Calculated properties

With r²SCAN with a full core hole, we obtain for an O atom (of a hydroxyl; neighbours Ga at 1.87 Å (which has 4 O), In at 2.26 Å (6 O); H at 0.983 Å; 0.98 Å from the defect) at interstitial H (charge +1; as a hydroxyl; nearest metals Ga at 2.4 Å, Ga at 2.6 Å, In at 2.7 Å, In at 2.8 Å and Ga at 2.9 Å) in InGaZnO₄ (amorphous, quench rate = 270 K/ps) (remark: such values missed their lab check; a learned potential made the glass) an O K-edge XANES onset shift (same atom, with defect minus without) of 2.11 eV and a change in oxygen K-edge X-ray absorption centroid energy from that of the same atom without the defect of 1.02 eV.